Q: What does optB86b-vdW give for MgZr2ScRu2 [I4mm] (remark: doubtful: it includes the strain energy of another functional's geometry)?
A: The mixing enthalpy with respect to P4/mmm MgSc3Ru2 and P4/mmm MgZr3Ru2 is -2.106 meV atom⁻¹.